w-CoO(0001) with a bridging OH density of 5.7 × 10¹⁴ cm⁻² (Co native oxide model), reaction MoO2Cl2 → MoO2Cl* + Cl*, cell footprint 1.40 nm², gas pressure set to 10 Pa / transition-state theory on rev-vdW-DF2//r2SCAN+rVV10 (remark: this method missed its lab check on sticking probabilities; includes a rearrangement of the surface; other bonds change too; this method nearly closes the oxide's gap) / Arrhenius activation energy for reaction from the adsorbed state (250 °C): 0.57 eV / log10(k/s⁻¹) from the adsorbed state at 250 °C: 7.4 / log₁₀ of the forward reaction rate per surface site (s⁻¹) at 250 °C, back reaction ignored: 4.2
Bi_4/(2×2)-O/Ru(0001) (θ_O = 0.25 ML, O at hcp sites), lowest-energy structure found, unreacted with the surface / r2SCAN+rVV10 (remark: this method missed its lab check; a larger cell may hold a lower, longer shape; the slab's magnetism may be an artefact) / average adatom–adatom binding energy per atom of the cluster, isolated-adatom reference (positive = attractive): -0.19 eV / energy required to detach a single atom from the cluster onto the bare surface as an isolated adatom: -0.67 eV / energy released per atom on forming the adsorbed cluster from free gas-phase atoms (positive if exothermic): 3.53 eV / fragmentation energy into adsorbed clusters of 2 and 2 atoms: -0.29 eV
cubic Si (Fd$\bar{3}$m), Pd interstitial at the (111) intrinsic stacking fault, in the q = 0 charge state / r2SCAN (VASP) / Bader charge on Pd at the most stable fault site: -0.7 e / d$_{min}$(Pd–Si) at the minimum-energy site in the fault: 2.382 angstrom / QTAIM charge of Pd at a site remote from the fault: -0.4 e / shortest Pd–Si bond length far from the fault: 2.449 angstrom / relaxation volume far from the fault: 7.8 Å3
amorphous In-Ga-Zn oxide (In:Ga:Zn = 3:1:1), O atom (bonded to 1 In and 2 Ga; 3.92 Å from the defect) at an O vacancy holding one H (charge -1; as H on metal; the missing O was bonded to 2 In and 1 Zn; nearest metals In at 1.6 Å, In at 2.1 Å, In at 2.2 Å, Zn at 2.6 Å and Zn at 3.1 Å) / r2SCAN (remark: such values missed their lab check; a learned potential made the glass; it may ionize in a larger cell; metals trap two of the electrons, and in HSE06 such forms are almost never as stable as charge +1) / ¹⁷O quadrupole coupling constant (C_Q): 3.28 MHz / electric-field-gradient (EFG) asymmetry η: 0.37
amorphous Al2O3 between TiN(001) electrodes, O atom (bonded to 3 Al at 1.74 to 1.82 Å; 3.9 Å into the amorphous Al2O3 from the electrode's outer plane) in a stack / r2SCAN ΔSCF (remark: atoms' shifts narrowly missed their lab check; one small model of the interface; the stack has a lower, rebuilt form; the shift's zero is unsure by a few tenths of an eV) / O 1s core-electron binding energy shift (ΔCEBE), zeroed at the mean for amorphous Al$_{2}$O$_{3}$ lying 3 to 5.5 Å from the metal: 0.01 eV
Al$_{2}$C$_{3}$Ti$_{5}$ MAX phase, r2SCAN lattice parameters and atomic positions / PBEsol + Boltzmann transport with a constant mean free path (remark: not checked against measurements) / Δρ$_{⊥}$/ρ$_{0}$ (orbital, averaged over three axes, Bλ = 100 T·nm): 3.0 % / Δρ$_{⊥}$/ρ$_{0}$ (orbital, averaged over three axes, Bλ = 1000 T·nm): 92 % / ordinary (orbital) longitudinal magnetoresistance averaged over three axes at a field–mean-free-path product of 100 T nm: 1.6 % / ordinary (orbital) longitudinal magnetoresistance averaged over three axes at a field–mean-free-path product of 1000 T nm: 21 %
transition state for HfI$_{4}$ + Si(OH)$_{2}$(OSiH$_{3}$)$_{2}$ → Hf(OSi(OH)(OSiH$_{3}$)$_{2}$)I3 + HI in the gas phase, singlet path; second reactant: a molecular model of a geminal silanol; surface modeled: silica / ωB97X-D3(BJ) (remark: another of the model's groups binds in the highest saddle, which may lie too low) / magnitude of the imaginary wavenumber: 700 1/cm / d(Hf–O) of the additional bond between the reactants: 2.31 angstrom / Hf-O MBO (additional reactant–reactant bond): 0.32 / Hirshfeld charge of the first reactant fragment: 0.06 e
GaN, Ga vacancy complexed with O on the N site (V$_{Ga}$–O$_{N}$), charge -2, atom: O with 3 Ga at 1.89 to 1.90 Å, part of the defect / HSE06 ΔSCF on r2SCAN geometries (remark: such values missed their lab check) / O 1s binding energy minus that of oxygen substituting for nitrogen in charge state +1: -1.96 eV